Calculations on a Cu atom occupying an Al lattice site in AlCo$_{2}$Si$_{2}$ in P$\bar{3}$m1 (1 in 6) with r2SCAN yield an average DOS within approximately ±0.4 eV of the Fermi level of 0.366 states/eV per atom.

Calculations on Pd substituting for Cu in NbRh2Cu in P4/mmm (1 in 8) with PBEsol yield an average DOS within approximately ±0.4 eV of the Fermi level of 0.321 states/eV per atom.

Calculations on Hf substituting for Zr in ScZr2Al in P4/mmm (12.5% Hf) with r2SCAN yield an average DOS within approximately ±0.4 eV of the Fermi level of 0.950 states/eV per atom.

With LDA, we obtain for a Fe atom occupying an Ag lattice site in φ-AgIn$_{2}$ (1 in 8) an average DOS within approximately ±0.4 eV of the Fermi level of 0.497 states/eV per atom, a spin polarisation in the vicinity of the Fermi level of -20.70 %, a net magnetic moment of the simulation cell (spin only) of 2.301 μB and a maximum local spin moment of 2.438 μB.

With PBEsol, we obtain for a neutral H interstitial in F$_{6}$Na$_{2}$Rh in P$\bar{3}$1m (27-atom cell) an average DOS within approximately ±0.4 eV of the Fermi level of 0.550 states/eV per atom, a spin polarisation in the vicinity of the Fermi level of -43.24 %, a net magnetic moment of the simulation cell (spin only) of 2 μB and a maximum local spin moment of 0.475 μB.

Calculations on an Ag atom occupying an Au lattice site (site 2 of 3) in Al$_{3}$Au$_{4}$Sr$_{2}$Zn in P$\bar{4}$m2 (25% Ag) with MGGAC yield an average DOS within approximately ±0.4 eV of the Fermi level of 0.482 states/eV per atom.

Calculations on a Pb atom occupying a Sn lattice site in NbSnTiZn in Pmmm (1 in 8) with HSE12 yield an average DOS within approximately ±0.4 eV of the Fermi level of 0.332 states/eV per atom.

With r²SCAN+SOC, we obtain for an In atom occupying a Ga lattice site (site 1 of 3) in Au$_{3}$Ga$_{4}$La$_{2}$Zn in P$\bar{4}$m2 (1 in 16) an average DOS within approximately ±0.4 eV of the Fermi level of 0.422 states/eV per atom.